Calculated properties

When the (0001) face of La₃Co₃Sb in P6₃/m (4.2 Å thick) is calculated with r²SCAN, the surface energy is 0.95 J/m2.
We ran HISS on the (100) face of Cu₂ZnAl₂ in Pmmn (6.1 Å thick) (remark: doubtful) and found that its work function is 4.48 eV.
We ran LDA on Sn on the Al site in Pd₂CuAl₄ in P4/mmm (1/16 substitution) and found that its density of states within about 0.4 eV of the Fermi level is 0.289 states/eV per atom.
We ran HSE06+D3(BJ) on a nanosheet of VTe₅ in Cmcm (number of layers: 2) and found that its density of states within about 0.2 eV of the Fermi level is 0.124 states/eV per atom and its largest spin moment on one atom is 1.829 μB.
We ran HISS on Co6LiZnGa4 in I4/mmm and found that its volume is 11.1 Å³/atom.
We ran r²SCAN on a neutral vacant N site in Mg₂La₂Sb₂N in I4/mmm (cell size N_atoms = 35) and found that its mean outward shift of the defect site's first shell of neighbours is 0.108 Å and its largest shift of a host atom is 0.135 Å.
When a film, in (100) orientation, of KGeF₃ (with a thickness of about 14 Å, orientation given in the ordered crystal's own axes) is calculated with r²SCAN, the ionization energy is 5.38 eV.
When S on the P site in NaCl-type YP (1/16 substitution) is calculated with r²SCAN, the substitution energy is -1.65 eV.
When Rb₂NbSeCl₅ in I4mm is calculated with M08-SO, the calculated widest gap near the Fermi level is 5.187 eV and the calculated gap between filled and empty levels is 5.187 eV.
When Ge₆Si₅C in Cm is calculated with r²SCAN, the density of states within about 0.4 eV of the Fermi level is 0.068 states/eV per atom.
When Ti₂TaCo₃ in P4/mmm is calculated with r²SCAN+rVV10, the volume is 13.0 Å³/atom.
We ran r²SCAN on the (0001) face of Ta₂Co₃Au₂ in R3̄m (13.3 Å thick) (remark: doubtful: the reference from which the result counts may be unsound) and found that its surface energy is 0.96 J/m2.
When Fe on the Pt site in Hf₂PtGe₂ in C2/m (doped with 16.7% iron) is calculated with MS-PBEl, the density of states within about 0.4 eV of the Fermi level is 0.410 states/eV per atom.
When the (110) face of La₆Co₂N in C2/m (7.5 Å thick) is calculated with HSE, the calculated band gap is 0.00 eV.
When the (101̄0) face of La₃AuGa₃Ge₂ in P6̄2m (12.6 Å thick) is calculated with HSE, the density of states within about 0.2 eV of the Fermi level is 0.309 states/eV per atom.
We ran LDA on WMoCr in P3m1 and found that its density of states within about 0.4 eV of the Fermi level is 0.641 states/eV per atom.
When InLaGa in P6̄2m is calculated with PET-OMAD-S (machine-learned potential), the formation energy is -0.58 eV/atom.
We ran GGA-PBEsol on a neutral vacant Ag site (next to 11 Ag and 1 Cr) in CrAg₈ in I4/mmm (supercell size: 27 atoms, chemical potential limit: Cr-rich) and found that its formation energy is 1.17 eV.
When MoPt in Pmma is calculated with AM05, the calculated band gap is 0.00 eV.
When the (100) face of PdAu₄In in C2/m (13.0 Å thick) is calculated with r²SCAN+SOC, the work function is 4.86 eV.
When a neutral Ni antisite on the Co site (next to 5 Co, 3 Ge, 3 Ni and 2 Si) in Co₃NiSiGe in Pmn2₁ (relative to the pure elements, supercell of 24 atoms) is calculated with HSE (remark: doubtful: it includes the strain energy of another functional's geometry), the formation energy is -0.33 eV.
When TlCdF₂Cl in P4mm is calculated with LDA, the bulk modulus is 48 GPa.
When the (100) face of Hf₂MoPtSi₂ in Pmn2₁ (11.1 Å thick) is calculated with HSE, the calculated band gap is 0.00 eV.
When the (110) face of AuAg₅ in P4/mmm (4.1 Å thick) is calculated with GGA-PBEsol (remark: doubtful), the work function is 4.69 eV.